Simulation summary

| Crystal | Space group | Method | ab-plane hole mass [m_0] | Hole effective mass along the c axis [m_0] | measured |
|---|---|---|---|---|---|
| lead sulfide | P6_3/mmc | r²SCAN+rVV10 | 0.22 | 0.046 | PbS (Fm-3m): hole mass = 0.1 m_e (approximate) |